short-circuited Cr/PbTiO3/Cr heterostructure (tetragonal P4mm film, all layers (001)-oriented), 17 cation planes thick, ending in TiO2, bcc Cr strained to fit the film, abrupt single-domain model, planes counted from the interface that the polarization points away from | r2SCAN+rVV10 (remark: not checked against measurements) | electronic density of states D(EF) in cation layer 7 0.016 per eV per cation | electronic density of states D(EF) in cation layer 8 0.00068 per eV per cation | electronic density of states D(EF) in cation layer 9 0.067 per eV per cation | electronic density of states D(EF) in cation layer 10 0.0017 per eV per cation | electronic density of states D(EF) in cation layer 11 0.17 per eV per cation | electronic density of states D(EF) in cation layer 12 0.0036 per eV per cation
gas-phase dissociative ionization e⁻ + Ta(tBu)F4 → Ta(tBu)F3 + F⁺ + 2 e⁻ | r2SCAN-D4//ωB97X-D3(BJ) (remark: not checked against measurements) | 0 K thermochemical threshold energy 23.69 eV
electron-impact fragmentation of Co(SiCl3)(CO) gas into the positive ion Co(CO)⁺ and the negative ion SiCl3⁻ | ωB97M-V//ωB97X-D3(BJ) (remark: not checked against measurements) | 0 K thermochemical threshold energy 6.71 eV
wurtzite Al0.67Sc0.33N with In on 8.33% of the cation sites, stress-free, one quasi-random Al28Sc16In4N48 cell, single domain | r2SCAN+rVV10 (remark: not checked against measurements) | second-order elastic constant C11 296 GPa | second-order elastic constant C12 147 GPa | second-order elastic constant C13 131 GPa | second-order elastic constant C33 211 GPa | second-order elastic constant C44 94 GPa
amorphous In-Ga oxide (In:Ga = 3:1), O atom (neighbours Ga at 1.88 Å (which has 4 O), Ga at 1.88 Å (3 O), In at 2.13 Å (6 O); 2.85 Å from the defect) at an O vacancy (charge +1; the missing O was bonded to 2 In and 1 Ga; nearest metals Ga at 1.8 Å, In at 2.1 Å, In at 2.7 Å, In at 2.9 Å and In at 3.7 Å) | LAK on r2SCAN geometries (remark: not checked against measurements; a learned potential made the glass; this form is never the stable one in HSE06) | A_iso(¹⁷O) -66.7 MHz | ¹⁷O hyperfine tensor eigenvalue closest to zero -54.3 MHz | ¹⁷O hyperfine tensor eigenvalue of second-largest magnitude -54.5 MHz | largest-magnitude ¹⁷O A-tensor principal component -91.2 MHz
low-density a-InGaZnO4 model with ρ = 4.75 g·cm⁻³, O atom (bonded to 2 In and 2 Zn; 3.30 Å from the defect) at an O vacancy (charge +2; the missing O was bonded to 3 In and 1 Ga; nearest metals In at 2.0 Å, Ga at 2.2 Å, In at 2.4 Å, In at 2.8 Å and Zn at 3.5 Å) | r²SCAN (remark: not checked against measurements; a learned potential made the glass; without the cell's charged background, about 0.2 eV higher per unit of positive charge; with the core hole its sign may differ) | O 1s binding energy shift in the initial-state approximation, relative to the O mean in the pristine film -0.08 eV | ΔEB(O 1s, initial state) with respect to the same site in the defect-free cell -0.27 eV
the gas-phase reaction MoO2Br2 + Si(NH2)4 → MoO2(NHSi(NH2)3)Br + HBr, second reactant: a molecular model of an amino group; surface modeled: silicon nitride | transition-state theory with Eckart tunneling on r2SCAN-D4//ωB97X-D3(BJ) (remark: not checked against measurements; the pair has a much lower bound form, so the molecule may stay on the site instead; another of the model's groups binds in the highest saddle, which may lie too low) | log10 of the high-pressure-limit rate constant (cm³ molecule⁻¹ s⁻¹) at 100 °C -14.3 | log10 of the high-pressure-limit rate constant (cm³ molecule⁻¹ s⁻¹) at 200 °C -14.6 | log10 of the high-pressure-limit rate constant (cm³ molecule⁻¹ s⁻¹) at 300 °C -14.8 | log10 of the high-pressure-limit rate constant (cm³ molecule⁻¹ s⁻¹) at 400 °C -15.0
the reaction Al(N(CH3)2)* + H* → Al* + HN(CH3)2* on Al-terminated Al3Ta(110) | harmonic transition-state theory on optB88-vdW//rev-vdW-DF2 (remark: the same calculation in rev-vdW-DF2 missed its lab check on barriers) | 300 °C reverse rate constant per site at unit coverages, log10(k/s⁻¹) 3.5